BLYP predicts that a (100)-oriented surface of Rh2Pd intermetallic (space group I4/mmm, no. 139) (thickness t = 6.7 Å) has a work function of 4.45 eV.
HSE06 predicts that a (001)-oriented surface of Ca4YSe5 (calcium yttrium selenide) (space group I4/mmm, no. 139) (thickness t = 14.6 Å) has a work function of 2.29 eV.
r²SCAN+rVV10 gives the HfZr2CN2(110) surface (space group I4/mmm, no. 139) (thickness t = 11.4 Å) a work function of 2.51 eV.
r2SCAN gives a thin film exposing the (100) face of FeIr2Rh intermetallic (~8 Å slab cut parallel to the {110} planes of the tetragonal parent structure) a work function of 5.03 eV.
HSE06 predicts that a (110)-oriented surface of MnFePtNi3 intermetallic (space group P4mm, no. 99) (thickness t = 3.7 Å) has a work function of 4.54 eV.
PBEsol predicts that a (100)-oriented surface of Sc2MnGe2 (scandium manganese germanide) (space group P4/mbm, no. 127) (thickness t = 13.0 Å) (remark: not the ground state) has a work function of 3.53 eV.
HSE06 predicts that the InTeS(110) surface (space group Cmcm, no. 63) (thickness t = 11.3 Å) has a work function of 4.97 eV.
r²SCAN+rVV10 gives the (101) surface of VRh (space group P4/mmm) (4.3 Å film) (remark: doubtful: the cells may differ in a second way, such as a distortion that only some of them made, so their differences needn't come from the stated change) a work function of 4.78 eV.